[r²SCAN+D3(BJ)] Hf4ZrTiN6 (P3, no. 143), neutral N self-interstitial (N_i), periodic cell with 36 atoms: average DOS within approximately ±0.4 eV of the Fermi level = 0.246 states/eV per atom
[vdW-DF2] ScCu2O4 (C2/c, no. 15), La incorporated on the Sc sublattice (LaSc), 1 out of 4 (remark: doubtful: the cells may differ in a second way, such as a distortion that only some of them made, so their differences needn't come from the stated change): average DOS within approximately ±0.4 eV of the Fermi level = 0.335 states/eV per atom, near-EF spin polarization = 25.60 %, largest atomic spin magnetic moment = 0.394 Bohr magnetons
[SG4] ZrCuGe2 (P4/nmm, no. 129), Ni incorporated on the Cu sublattice (NiCu), 1 out of 8: average DOS within approximately ±0.4 eV of the Fermi level = 0.427 states/eV per atom
[r2SCAN meta-GGA] Ta4Mo2RuCo (R-3m, no. 166), Ti incorporated on the Mo sublattice (TiMo), 1 out of 8: average DOS within approximately ±0.4 eV of the Fermi level = 0.463 states/eV per atom, near-EF spin polarization = 11.73 %, total magnetic moment per cell = 7.063 Bohr magnetons, largest atomic spin magnetic moment = 1.586 Bohr magnetons
[r2SCAN meta-GGA] Ir2PdSn4 (R-3m, no. 166), Pb incorporated on the Sn sublattice (PbSn) (6-fold site), 1 out of 16: average DOS within approximately ±0.4 eV of the Fermi level = 0.406 states/eV per atom
[r2SCAN meta-GGA] ScCu2Al3 (P6/mmm), Hf substituting for Sc, 16.7% Hf: average DOS within approximately ±0.4 eV of the Fermi level = 0.299 states/eV per atom
[OFR2] RuO2 (P42/mnm, no. 136): average DOS within approximately ±0.4 eV of the Fermi level = 0.661 states/eV per atom
[WC] Y6Zn5Sn (C2/m, no. 12), In incorporated on the Zn sublattice (InZn) (site 2 of 3), 1 out of 10: average DOS within approximately ±0.4 eV of the Fermi level = 0.734 states/eV per atom